Simulation summary

Calculations on AlAs8Ga4In3 (P3m1, #156) with PET-MAD-S 1.6 (machine-learned potential) yield an elastic stiffness coefficient c44 of 27.99 GPa, a largest normal-mode wavenumber at the simulation cell's Brillouin-zone center of 346.1 cm^-1 and an energy of mixing ΔE_mix (reference states: InGaAs2 and AlGaAs2, both in space group P3m1) of 0.833 meV per atom.
In experiments on Si2W (I4/mmm), the work function is 4.7 eV (300 K). With PBEsol, we obtain for a (11-20)-oriented surface of beta-Si2W (film thickness 9.9 Å) an electron work function of 4.62 eV.
With PBE, we obtain for N2OTiZr (Cc, #9) a formation energy of -1.95 eV/atom.
Calculations on an indium substitutional on aluminum (site 2 of 3) in Al5W (P6322, #182) (substituted fraction x = 1/30) with revTPSS yield a DOS near EF (about ±0.4 eV) of 0.187 states/eV per atom.